DFT results

According to HSE, N on P's site next to a vacancy of Ga in zinc-blende GaP (F-43m) (charge -2, spin 1/2, about C1 symmetry, nucleus: P with 3 Ga at 2.33 to 2.37 Å, 3.44 Å from the atom with the most spin) has a local spin population from Voronoi analysis of 0.263 electrons, a s-projected spin magnetization within the atom's PAW sphere of 0.024 electrons and a p contribution to the site's PAW-sphere spin magnetisation of 0.139 electrons. At the r2SCAN on HSE06 geometries level, As on Si's site next to Be on Si's site in 4H-SiC (P63mc) (4H polytype, charge 0, spin 1/2, on the hexagonal site of Si and the quasi-cubic site of Si, about C1 symmetry, nucleus: Si with 4 C at 1.86 to 1.90 Å, 1.86 Å from the atom with the most spin, the highest in isotropic coupling's size of 3 such) shows a local spin population from Voronoi analysis of 0.003 electrons. According to r2SCAN+rVV10, layered hexagonal (held flat) Al0.75Sc0.25N with Zr on 6.25% of the cation sites and compensating vacancies on 2.08% of the cation sites (clamped to the wurtzite phase's (0001) plane at -3% biaxial strain, one quasi-random Al32Sc12Zr3N48 cell) (remark: not checked against measurements) has an a-axis lattice constant of 3.177 angstrom and a c-axis lattice constant of 4.714 angstrom. According to HSE06 on r2SCAN geometries, an O atom (bonded to 3 In and 1 Zn; 3.01 Å from the defect) at an O vacancy (charge +2; the missing O was bonded to 2 In and 2 Zn; nearest metals Zn at 2.3 Å, Zn at 2.4 Å, In at 2.5 Å, In at 2.6 Å and Zn at 2.9 Å) in indium zinc oxide (amorphous, 1 In per 3 Zn) (remark: such values missed their lab check; a learned potential made the glass) has a ¹⁷O quadrupole coupling constant (C_Q) of 2.61 MHz. At the r2SCAN+rVV10//rev-vdW-DF2 level, the reaction Ru(cod)(CO)3* + O* → Ru(CO)3* + cyclo[CH(O)CH2CH2CHCHCH2CH2CH]* on Ru(0001) precovered with 7.5 O per nm² (1.59 nm² cell, cod: 1,5-cyclooctadiene) (remark: the same calculation in rev-vdW-DF2 missed its lab check on clean surfaces' barriers; a ligand is bound by another atom than usual; the barrier may be far too high, as the path may not begin at the reactant's lowest pose; the path's real top is probably higher; only an estimate, as no saddle converged) shows a barrier height from the separately adsorbed reactants of 3.91 eV. According to HSE06 on r2SCAN geometries, a Ga atom (bonded to 4 O at 1.85 to 1.89 Å) in indium gallium oxide (amorphous, 1 In per 2 Ga) (quenched, defect-free, sample ID 5) (remark: such values missed their lab check; a learned potential made the glass) has a ⁷¹Ga quadrupolar coupling constant C_Q of 12.8 MHz. According to r²SCAN, an O atom (bonded to 1 Ga and 3 Zn; 3.25 Å from the defect) at interstitial H (charge +1; as a hydroxyl; nearest metals Zn at 2.3 Å, Zn at 2.5 Å, Ga at 2.6 Å, Zn at 2.8 Å and Ga at 2.9 Å) in gallium zinc oxide (amorphous, 1 Ga per 2 Zn) (remark: not checked against measurements; a learned potential made the glass; includes a lasting rearrangement of the glass; without the cell's charged background, about 0.2 eV higher per unit of positive charge; with the core hole its sign may differ) has an O 1s binding energy shift in the initial-state approximation, relative to the O mean in the pristine film of 0.37 eV and a change in the atom's initial-state O 1s binding energy on introducing the defect of -0.07 eV. At the rev-vdW-DF2 level, Al(C₂H₅)₃ adsorbed on (111)-oriented, Al/Sc-terminated Al₃Sc after prior adsorption of 3.4 N(CH₃)₂ per nm² (simulation cell of 1.16 nm² in the surface plane) (remark: a rough estimate, and no saddle) shows an energy barrier for the molecule to penetrate the adlayer, relative to the gas phase of 0.37 eV.